{"compound": "GaB2P3(100) slab", "space_group": "Imm2", "system": "5.1 Å thick film", "method": "HSE06", "ionization potential (IP) [eV]": 6.1}
{"compound": "Bi2Ge2O7(110) slab", "space_group": "C2/m", "system": "11.3 Å thick film", "method": "r²SCAN+D3(BJ)", "ionization potential (IP) [eV]": 6.4}
{"compound": "CuV2F12", "space_group": "P-1", "system": "sheet, 1-layer-thick film", "method": "r²SCAN+D3(BJ)-ATM", "ionization potential (IP) [eV]": 8.3}
{"compound": "LiPoO2Br", "space_group": "P21/m", "system": "(001) surface, 14.3 Å film", "method": "SG4", "ionization potential (IP) [eV]": 5.6}
{"compound": "monoclinic ZrO2", "space_group": "P21/c", "system": "(110) surface, 10.9 Å film", "method": "HSE06", "ionization potential (IP) [eV]": 6.8}
{"compound": "NaIrS2(10-10) slab", "space_group": "P-3m1", "system": "12.6 Å thick film", "method": "vdW-DF3-opt2", "ionization potential (IP) [eV]": 4.7}
{"compound": "NaAlSe2(110) slab", "space_group": "I-42d", "system": "11.7 Å thick film", "method": "rev-vdW-DF2", "ionization potential (IP) [eV]": 5.7}
{"compound": "BaTlAs(11-20) slab", "space_group": "P3m1", "system": "11.5 Å thick film", "method": "r²SCAN", "ionization potential (IP) [eV]": 3.5}
{"compound": "Pb2CdSe3(10-10) slab", "space_group": "P-3m1", "system": "14.6 Å thick film", "method": "GGA-PBEsol", "ionization potential (IP) [eV]": 4.8}
{"compound": "Ga2SeS", "space_group": "Pmn2_1", "system": "sheet, 1-layer-thick film", "method": "sX-LDA", "ionization potential (IP) [eV]": 6.5}
{"compound": "NaFeGe2O6(001) slab", "space_group": "C2/c", "system": "10.5 Å thick film", "method": "MS1", "remark": "not the ground state", "ionization potential (IP) [eV]": 6.5}
{"compound": "Ba4SbBiO(100) slab", "space_group": "I4mm", "system": "10.4 Å thick film", "method": "r²SCAN", "ionization potential (IP) [eV]": 2.3}
{"compound": "RbMoPO5Cl(100) slab", "space_group": "P4/nmm", "system": "12.9 Å thick film", "method": "LDA", "ionization potential (IP) [eV]": 5.0}
{"compound": "AgSbS2(001) slab", "space_group": "P2/c", "system": "10.8 Å thick film", "method": "GGA-PBEsol", "ionization potential (IP) [eV]": 5.3}
{"compound": "Pt3TeS4Se", "system": "sheet", "method": "r²SCAN", "remark": "doubtful", "ionization potential (IP) [eV]": 5.7}
{"compound": "Cs2NaScH6(110) slab", "space_group": "Fm-3m", "system": "6.3 Å thick film", "method": "LDA+SOC", "ionization potential (IP) [eV]": 4.7}
{"compound": "Ba4PbAt4", "system": "(001) film, film thickness ~11 Å, plane indexed on the ordered lattice", "method": "WC", "ionization potential (IP) [eV]": 3.3}
{"compound": "Ba2MgS2I2", "space_group": "I4/mmm", "system": "(100) surface, 9.9 Å film", "method": "r²SCAN", "ionization potential (IP) [eV]": 5.2}
{"compound": "KHS(11-20) slab", "space_group": "R3m", "system": "12.3 Å thick film", "method": "r²SCAN+rVV10", "ionization potential (IP) [eV]": 5.0}
{"compound": "Hf2ZrS4Te2", "space_group": "C2/m", "system": "sheet, number of layers: 2", "method": "r²SCAN+SOC", "ionization potential (IP) [eV]": 5.1}
{"compound": "CaHSBr(11-20) slab", "space_group": "P6_3mc", "system": "6.5 Å thick film", "method": "LDA", "ionization potential (IP) [eV]": 6.1}
{"compound": "KPtO6I(11-20) slab", "space_group": "P312", "system": "10.4 Å thick film", "method": "MS-PBEl", "ionization potential (IP) [eV]": 6.2}
{"compound": "Ge3N4", "system": "(0001) film, about 8 Å thick", "method": "r²SCAN", "ionization potential (IP) [eV]": 6.2}
{"compound": "BeZnS2", "system": "(010) film, about 12 Å thick ({10-10} on the underlying hexagonal axes)", "method": "GGA-PBEsol", "ionization potential (IP) [eV]": 6.0}
{"compound": "Pt2S3Se", "space_group": "P2_1/m", "system": "sheet, number of layers: 2", "method": "sX-LDA", "remark": "doubtful: this k-mesh is coarse for a metal", "ionization potential (IP) [eV]": 6.0}
{"compound": "CeTi2O6(11-20) slab", "space_group": "P-31m", "system": "10.1 Å thick film", "method": "HSE06", "ionization potential (IP) [eV]": 8.1}
{"compound": "BeCdSe2(110) slab", "space_group": "I-42d", "system": "6.0 Å thick film", "method": "SCAN", "ionization potential (IP) [eV]": 6.2}
{"compound": "TiSiC2(100) slab", "space_group": "P-4m2", "system": "11.1 Å thick film", "method": "r²SCAN", "ionization potential (IP) [eV]": 4.5}
{"compound": "RbIn4I5", "system": "(100) film, approximately 11 Å thick, {310} in cubic notation, with gold replacing the outermost indium", "method": "HSE06", "ionization potential (IP) [eV]": 5.2}
{"compound": "Ra2PbTeO6(110) slab", "space_group": "Fm-3m", "system": "9.2 Å thick film", "method": "HISS", "ionization potential (IP) [eV]": 5.5}
{"compound": "In4PAsSb2(11-20) slab", "space_group": "P3m1", "system": "4.4 Å thick film", "method": "HSE06", "ionization potential (IP) [eV]": 5.6}
{"compound": "wurtzite LiBr(10-10) slab", "system": "3.6 Å thick film", "method": "HSE06", "ionization potential (IP) [eV]": 8.0}